Computed values

TaAgCo₂ (space group P4/mmm, No. 123), same cell size and shape as TaRuCo₂ by DFT-PBEsol => mean distance to the nearest neighbour 2.602 Å, mean distance from the Ag site to its 12 nearest neighbours 2.607 Å
beta′-CuZn, biaxially strained by +2% in the (111) plane, cell otherwise fixed by DFT-PBEsol => mean distance to the nearest neighbour 2.519 Å, shortest distance from Cu to its first shell of neighbours 2.519 Å, longest distance from Cu to its first shell of neighbours 2.564 Å
BeTe (space group F-43m), +2% uniaxial strain along [111], other dimensions held by DFT-PBEsol => mean distance to the nearest neighbour 2.439 Å, shortest distance from Te to its first shell of neighbours 2.439 Å, longest distance from Te to its first shell of neighbours 2.462 Å
YZn (space group Pm-3m, No. 221), same cell size and shape as YCd by DFT-PBEsol => mean distance to the nearest neighbour 3.194 Å, mean distance from the Zn site to its 8 nearest neighbours 3.194 Å